Computed values

ordered Sc₀.₈In₀.₂N [C2/m], -1.5% [010] uniaxial strain / DFT (PBEsol) / longest In–neighbour distance in the first coordination sphere: 2.325 Å / average Poisson strain: 0.318 %
In2Ga2As3Sb [Cm], -1.5% biaxial strain in the (001) plane / DFT (PBEsol) / longest In–neighbour distance in the first coordination sphere: 2.769 Å / perpendicular strain ε_⊥ along the (001) normal: 1.277 %
ordered InGa₀.₅Al₀.₅O₃ [Cm], -1% [010] uniaxial strain / DFT (PBEsol) / longest In–neighbour distance in the first coordination sphere: 2.313 Å / average Poisson strain: 0.269 %
AuAg₂CuIn₁₂ [Pmm2], 2 GPa / DFT (r2SCAN) / longest In–neighbour distance in the first coordination sphere: 3.332 Å / ΔV/V: -3.505 %
In₂B₃N₅ [Fmm2], 1.5 GPa / rev-vdW-DF2 / longest In–neighbour distance in the first coordination sphere: 2.061 Å / ΔV/V: -3.170 %
orthorhombic barium indium oxide, -2% [100] uniaxial strain / DFT (PBEsol) / longest In–neighbour distance in the first coordination sphere: 2.265 Å / average Poisson strain: 0.785 %
Au₄In₇Bi [Amm2], under biaxial strain of +2.4% in the (100) plane / DFT (PBE) / longest In–neighbour distance in the first coordination sphere: 3.508 Å / perpendicular strain ε_⊥ along the (100) normal: -2.575 %
In₂GaBi₃ [C222], under biaxial strain of +0.8% in the (100) plane / DFT (PBEsol) / longest In–neighbour distance in the first coordination sphere: 3.847 Å / perpendicular strain ε_⊥ along the (100) normal: -0.588 %
La₂ScInO₆ [P2₁/c], under biaxial strain of -2.4% in the (001) plane / DFT (PBEsol) / longest In–neighbour distance in the first coordination sphere: 2.219 Å / perpendicular strain ε_⊥ along the (001) normal: 2.558 %
InSbTe₃ [Cm], 2 GPa / DFT (PBEsol) / longest In–neighbour distance in the first coordination sphere: 2.848 Å / ΔV/V: -9.408 %
Sc₂AlIn₃N₆ [P1], under biaxial strain of +1.5% in the (010) plane / DFT (PBE) / longest In–neighbour distance in the first coordination sphere: 2.236 Å / perpendicular strain ε_⊥ along the (010) normal: -1.391 %
ordered In₀.₂₅Ga₀.₂₅Al₀.₅N [Pm], under biaxial strain of +1% in the (001) plane / DFT (PBE) / longest In–neighbour distance in the first coordination sphere: 2.180 Å / perpendicular strain ε_⊥ along the (001) normal: -0.649 %
Y₂Sc₂InGa₂N₇ [Imm2], under biaxial strain of -1% in the (010) plane / DFT (r2SCAN) / longest In–neighbour distance in the first coordination sphere: 2.371 Å / perpendicular strain ε_⊥ along the (010) normal: 0.803 %
In3AlAs4 [Cm], -2% uniaxial strain along [100] / DFT (PBE) / longest In–neighbour distance in the first coordination sphere: 2.696 Å / average Poisson strain: 0.467 %
InGaAl₄N₆ [Cm], under biaxial strain of -1% in the (010) plane / DFT (PBE) / longest In–neighbour distance in the first coordination sphere: 2.146 Å / perpendicular strain ε_⊥ along the (010) normal: 0.667 %
In₄Sn [C2/m], under biaxial strain of +0.75% in the (001) plane / DFT (PBE) / longest In–neighbour distance in the first coordination sphere: 3.647 Å / perpendicular strain ε_⊥ along the (001) normal: -0.488 %
Ag₅InSn₂ [Pmm2], 1 GPa / DFT (PBE) / longest In–neighbour distance in the first coordination sphere: 3.246 Å / ΔV/V: -1.457 %
ScCdInO₄ [Imma] / DFT (PBE) / longest In–neighbour distance in the first coordination sphere: 2.232 Å
InAuS3 [C2/c], +2.4% biaxial strain in the (100) plane / DFT (PBE) / longest In–neighbour distance in the first coordination sphere: 2.945 Å / perpendicular strain ε_⊥ along the (100) normal: -2.051 %
diindium trioxide [C2/m], +1% [001] uniaxial strain / DFT (PBEsol) / longest In–neighbour distance in the first coordination sphere: 2.320 Å / average Poisson strain: -0.369 %
ordered InP₀.₄As₀.₆ [Imm2] / DFT (PBE) / longest In–neighbour distance in the first coordination sphere: 2.676 Å
Pt₁₀In₂CS [Pmmm] / DFT (PBE) / longest In–neighbour distance in the first coordination sphere: 2.982 Å
InAl5P6 [Cm], -1% uniaxial strain along [010] / DFT (PBE) / longest In–neighbour distance in the first coordination sphere: 2.552 Å